Compound	Symmetry	System	Theory	Remark	Result
monoclinic AlRbTe2	#15	-	r2SCAN+D3(BJ)	-	mean electronic relative permittivity 4.625; long-wavelength refractive index (mean over directions) 2.151
tetragonal AcCuOTe	#129	(001) plane strained biaxially by +2%, remaining dimensions unchanged	PBEsol	doubtful	mean electronic relative permittivity 8.623; long-wavelength refractive index (mean over directions) 2.936
rhombohedral B2O6PtSr	#148	-	HLE16	-	mean electronic relative permittivity 4.419; long-wavelength refractive index (mean over directions) 2.102; birefringence (extraordinary less ordinary index) -0.551
tetragonal BeCd2S4Zn	#111	-	r2SCAN+D4	-	mean electronic relative permittivity 5.415; long-wavelength refractive index (mean over directions) 2.327; birefringence (extraordinary less ordinary index) 0.043
trigonal BrCoO6Sr	#149	-0.5% axial strain in the [0001] direction	PBEsol	doubtful	mean electronic relative permittivity 7.984; long-wavelength refractive index (mean over directions) 2.826
monoclinic ordered MgTe0.5S0.5	#6	-	EV93	-	mean electronic relative permittivity 4.523; long-wavelength refractive index (mean over directions) 2.127
monoclinic BeCdSeTe3Zn2	#6	under 4 GPa	PBEsol	doubtful	mean electronic relative permittivity 8.315; long-wavelength refractive index (mean over directions) 2.884
monoclinic BaBiO6SrTa	#8	-	r2SCAN+D3(BJ)	-	mean electronic relative permittivity 5.035; long-wavelength refractive index (mean over directions) 2.244